According to DFT-PBEsol, the (001) surface of Sc2SbSe in Pmmn (13.8 Å film) has a WF of 4.51 eV. According to r2SCAN+rVV10, the (10-10) surface of NiAl6 in R-3 (10.5 Å film) has a WF of 4.22 eV.